Simulation summary

Q: What does HSE06 give for Zn on Al's site next to interstitial H in α-Al2O3 (space group R-3c) (charge -1, spin 1/2, about C3 symmetry, nucleus: O with 3 Al at 1.81 to 1.91 Å and 1 Zn at 1.99 Å, 2.11 Å from the atom with the most spin, mean of 3 alike) (remark: this charge is never the stable one)?
A: The principal ¹⁷O hyperfine value (smallest in size) is -31.0 MHz, the principal ¹⁷O hyperfine value (middle in size) is -31.2 MHz, the principal ¹⁷O hyperfine value (largest in size) is -62.2 MHz and the core-polarization part of the isotropic ¹⁷O hyperfine coupling is 7.89 MHz.

Task: estimate the HSE06 result for La on Hf's site next to Ta on Hf's site in HfZrO4 (space group Pc) (polar orthorhombic phase, Hf and Zr in alternate (001) planes, charge -1, spin 1/2, about C1 symmetry, nucleus: O with 1 Ta at 2.09 Å, 2 Zr at 2.13 to 2.26 Å and 1 Hf at 2.27 Å, 2.09 Å from the atom with the most spin).
Answer: principal ¹⁷O hyperfine value (smallest in size) -2.68 MHz, principal ¹⁷O hyperfine value (middle in size) 4.01 MHz, principal ¹⁷O hyperfine value (largest in size) 5.64 MHz and core-polarization part of the isotropic ¹⁷O hyperfine coupling 0.21 MHz